| crystal | space group | functional | theoretical density [g/cm³] | decomposition energy (negative if stable) [meV atom⁻¹] | E_coh [eV/atom] | total DOS at the Fermi energy [per eV per atom] |
|---|---|---|---|---|---|---|
| manganese cobalt boride (MnCo3B4) | Pm, No. 6 | r²SCAN | 7.30 | 55 | 5.52 | 0.44 |